Computed values

AlBiTeCl₄ (I4̄) by r2SCAN meta-GGA → magnetization M 0.00 Bohr magnetons per atom
ZrHf₂N₄ (Pnma) by G₀W₀@r²SCAN (with r²SCAN's spin-orbit coupling added) → calculated G0W0+SOC direct band gap 0.57 eV, calculated energy of the minimum direct gap above Eg in G₀W₀ with SO coupling 0.00 eV
W₅Y₃₆TeO₇₂ (P1̄) by r2SCAN meta-GGA → magnetization M 0.00 Bohr magnetons per atom
ScInB₂O₆ (R3̄) by r2SCAN meta-GGA → shear elastic modulus 82 GPa, modulus of elasticity 214 GPa
InBi₃S₆ (R3m) by r²SCAN+rVV10 → average volume per atom 25.2 Å³/atom
LuBi(BO3)2 (R-3), (10-14) surface by r2SCAN meta-GGA → E_surf 0.64 J m-2
PbPtBr6 (C2/c), Rh on Pt's site by r²SCAN+rVV10, against HSE06's band edges → donor level below the CBM 2.06 eV, acceptor ionisation energy (EA − EV) 0.95 eV, ionisation energy of the defect's deepest level with respect to the closer band edge 0.95 eV
BaPtSi2 (Pmmn), interstitial O by revTPSS → binding energy of a single interstitial O atom 3.89 eV, lattice volume expansion due to a single oxygen interstitial 8.9 Å3, change in total magnetic moment of the cell on adding one O atom 0.00 Bohr magnetons
AlB2-type NbB₂(112̄2) surface by r2SCAN meta-GGA → work function Φ 4.33 eV [experiment: NbB2 (P6/mmm): work function 3.65 eV (probably effective work function, type uncertain, thermionic emission)]
Al₂NiEr (Cmcm) by r2SCAN meta-GGA → average volume per atom 17.2 Å³/atom
GdMgTl2 (P4/mmm) by r2SCAN meta-GGA → average volume per atom 25.3 Å³/atom
Sc₂CaO₄ (Pnma), compare: mixture by DFT-LDA → calculated Kohn–Sham gap in the local-density approximation (LDA) 3.38 eV